DFT results

InGa2Al3P6 [Cm] | SevenNet-l3i5 (machine-learned potential) | bulk modulus K 73 GPa
In2SeS [P-6m2], under biaxial strain of +1% in the (0001) plane | vdW-DF-C09 (remark: doubtful: the gap is so narrow that the bands may be inverted) | directional harmonic mean hole mass ⟨1/mh*⟩⁻¹ 0.094 m_e
AlBN2 [Cm], at 4 GPa | DFT (LDA) | theoretical band gap 1.76 eV
TiIn3N4 [Pm-3m] | DFT-PBEsol | D(E) averaged from about 0.2 eV below to about 0.2 eV above EF 0.392 states/eV per atom
GaBNAs [P-6m2] | PBE0@PBE | theoretical band gap 1.62 eV
SrTiO3 [Amm2] | SCAN (remark: doubtful) | directional harmonic mean hole mass ⟨1/mh*⟩⁻¹ 1.156 m_e
Cu2IrGa [Fm-3m] | PET-OMAD-S (machine-learned potential) | volume per atom 12.7 Å3/atom
ZrSi3O8 [C2/m] | PET-OMat-S (machine-learned potential) | volume per atom 9.2 Å3/atom
Hf3ZrCAs3 [Amm2] | DFT-r2SCAN | D(E) averaged from about 0.2 eV below to about 0.2 eV above EF 0.348 states/eV per atom
YScAlN3 [P3m1], +2.4% strain applied along the [1-100] axis | GW (G0W0@LDA) | theoretical smallest direct gap 2.379 eV
hexagonal GST147, under biaxial strain of +2.4% in the (0001) plane | HSE03 | theoretical band gap 0.28 eV; vs lab value: GeSb4Te7 (amorphous): optical gap = 0.5 eV (film, optical transmission)
Si5GeP8 [Cc] | DFT-PBE | volume per atom 20.9 Å3/atom
Zr2Ti3N5 [C2/m], under biaxial strain of -1.5% in the (001) plane | DFT-PBE | volume per atom 10.5 Å3/atom
GeSi2 [C2/m], +2.4% strain applied along the [100] axis | optB86b-vdW | strain energy per atom 5.819 meV/atom | uniaxial stress (tension positive) 3.651 GPa
MnFe2Ni9 [P-3m1], -0.75% biaxial strain in the (0001) plane | SevenNet-0 (machine-learned potential) | strain energy per atom 1.139 meV/atom | mean in-plane stress σ∥ (positive = tensile) -2.234 GPa
Sc3In2Al3N8 [C2/m] | DFT-PBEsol (remark: doubtful: the differences between the cells may be largely numerical noise or rounding) | directional harmonic mean hole mass ⟨1/mh*⟩⁻¹ 0.501 m_e